Simulation summary

When half-Heusler TiPdSn (space group F-43m) is calculated with r2SCAN+rVV10, the density is 7.80 g/cm³, the energy above competing phases is -83 meV/atom and the cohesive energy is 4.92 eV/atom.
When ThFe2Ge2 (space group I4/mmm) is calculated with DFT (r2SCAN), the density is 9.21 g/cm³, the energy above competing phases is -7 meV/atom, the cohesive energy is 5.03 eV/atom and the states at Fermi level is 0.36 per eV per atom.
We ran DFT (r2SCAN) on Mn3FeGe2 (space group Ibam) and found that its density is 6.94 g/cm³, its energy above competing phases is 7 meV/atom, its cohesive energy is 3.85 eV/atom and its states at Fermi level is 0.71 per eV per atom.
We ran r2SCAN+rVV10 on LiSnAs (space group R-3m) and found that its density is 5.06 g/cm³, its energy above competing phases is -1 meV/atom, its cohesive energy is 3.14 eV/atom and its states at Fermi level is 0.04 per eV per atom.
We ran DFT (r2SCAN) on Mg3ZnSe4 (space group Pmn21) and found that its density is 3.72 g/cm³, its energy above competing phases is 10 meV/atom and its cohesive energy is 3.40 eV/atom.
We ran DFT (r2SCAN) on Ta5Ge3B (space group P63/mcm) and found that its density is 13.81 g/cm³, its energy above competing phases is 12 meV/atom, its cohesive energy is 6.90 eV/atom and its states at Fermi level is 0.43 per eV per atom.
When LaCuTeS (space group P21/c) is calculated with r2SCAN+rVV10, the density is 6.45 g/cm³, the energy above competing phases is -26 meV/atom and the cohesive energy is 4.98 eV/atom.
When Hg5O2F5 (space group C2/m) is calculated with r2SCAN+rVV10, the density is 10.51 g/cm³, the energy above competing phases is 49 meV/atom, the cohesive energy is 2.34 eV/atom and the states at Fermi level is 0.09 per eV per atom.
When Gd2In5 (space group Cmmm) is calculated with DFT (r2SCAN), the density is 8.37 g/cm³, the energy above competing phases is 10 meV/atom, the cohesive energy is 3.40 eV/atom and the states at Fermi level is 0.40 per eV per atom.
We ran DFT (r2SCAN) on NdNiSi2 (space group Cmcm) and found that its density is 6.26 g/cm³, its energy above competing phases is -32 meV/atom and its states at Fermi level is 0.40 per eV per atom.
We ran DFT (r2SCAN) on Pr4SiSe3 (space group I4/mmm) and found that its density is 6.19 g/cm³, its energy above competing phases is -4 meV/atom and its states at Fermi level is 0.36 per eV per atom.
We ran DFT (r2SCAN) on CeIrSi3 (space group I4mm) and found that its density is 7.84 g/cm³, its energy above competing phases is -59 meV/atom, its cohesive energy is 5.91 eV/atom and its states at Fermi level is 0.33 per eV per atom.
We ran DFT (r2SCAN) on BaGeTeO6 (space group P312) and found that its density is 5.44 g/cm³, its energy above competing phases is -55 meV/atom and its cohesive energy is 4.76 eV/atom.
When LuBiSe2 (space group R-3m) is calculated with r2SCAN+rVV10, the density is 7.69 g/cm³, the energy above competing phases is 138 meV/atom, the cohesive energy is 4.40 eV/atom and the states at Fermi level is 0.16 per eV per atom.
When CaCdSn (space group P-62m) is calculated with rev-vdW-DF2, the density is 5.73 g/cm³, the energy above competing phases is 12 meV/atom and the states at Fermi level is 0.16 per eV per atom.
When AgCuHgSiS4 (space group Pc) is calculated with r2SCAN+rVV10, the density is 5.36 g/cm³, the energy above competing phases is -3 meV/atom and the cohesive energy is 3.60 eV/atom.
We ran DFT (r2SCAN) on SrLa8Ir4 (space group C2/m) and found that its density is 7.01 g/cm³, its energy above competing phases is 5 meV/atom, its cohesive energy is 5.37 eV/atom and its states at Fermi level is 0.81 per eV per atom.
We ran DFT (r2SCAN) on Sc3HgN (space group Pm-3m) and found that its density is 6.70 g/cm³, its energy above competing phases is -106 meV/atom, its cohesive energy is 4.71 eV/atom and its states at Fermi level is 0.16 per eV per atom.
When Bi4Te5S (space group R-3m) is calculated with r2SCAN+rVV10, the density is 7.48 g/cm³, the energy above competing phases is 1 meV/atom and the cohesive energy is 2.88 eV/atom.
When Fe5Co6Si (space group Immm) is calculated with DFT (r2SCAN), the density is 8.09 g/cm³, the energy above competing phases is 13 meV/atom, the cohesive energy is 4.97 eV/atom and the states at Fermi level is 0.29 per eV per atom.
When BiAuO2 (space group C2/c) is calculated with DFT (r2SCAN), the density is 8.47 g/cm³, the energy above competing phases is 144 meV/atom and the cohesive energy is 3.57 eV/atom.
We ran DFT-LDA on La4Te3S (space group R-3m) and found that its density is 6.77 g/cm³, its energy above competing phases is 14 meV/atom and its states at Fermi level is 0.59 per eV per atom.
When Sc3NCl3 (space group R-3) is calculated with r2SCAN+rVV10, the density is 3.24 g/cm³, the energy above competing phases is 28 meV/atom, the cohesive energy is 5.18 eV/atom and the states at Fermi level is 0.33 per eV per atom.
We ran DFT (r2SCAN) on Ti4AgCdC2 (space group P-6m2) and found that its density is 6.23 g/cm³, its energy above competing phases is 36 meV/atom, its cohesive energy is 5.31 eV/atom and its states at Fermi level is 0.56 per eV per atom.
We ran DFT (r2SCAN) on KGdTe2 (space group R-3m) and found that its density is 5.16 g/cm³, its energy above competing phases is -153 meV/atom and its cohesive energy is 4.00 eV/atom.
We ran DFT (r2SCAN) on tetragonal LaVO4 (space group I41/amd) and found that its density is 4.62 g/cm³, its energy above competing phases is -172 meV/atom and its cohesive energy is 6.61 eV/atom.
We ran DFT (r2SCAN) on Pd6Ag3As (space group C2/m) (no spin) and found that its density is 10.92 g/cm³, its cohesive energy is 3.77 eV/atom and its states at Fermi level is 0.398 per eV per atom.
We ran DFT (r2SCAN) on Sc2Zr3N4 (space group C2/m) and found that its density is 5.87 g/cm³, its energy above competing phases is 58 meV/atom, its cohesive energy is 6.75 eV/atom and its states at Fermi level is 0.31 per eV per atom.
When BaTe3 (barium tritelluride) (space group P-421m) is calculated with DFT (r2SCAN), the density is 5.96 g/cm³, the energy above competing phases is 6 meV/atom and the cohesive energy is 3.28 eV/atom.
When trirutile zinc tantalate is calculated with r2SCAN+rVV10, the density is 8.49 g/cm³, the energy above competing phases is 9 meV/atom and the cohesive energy is 6.77 eV/atom.
When Nb2NiSi2 (space group C2/m) is calculated with DFT (r2SCAN), the density is 7.04 g/cm³, the energy above competing phases is 25 meV/atom, the cohesive energy is 6.11 eV/atom and the states at Fermi level is 0.17 per eV per atom.
When FeBrCl2 (space group C2/c) is calculated with r2SCAN+U+rVV10, the density is 3.23 g/cm³ and the energy above competing phases is 69 meV/atom.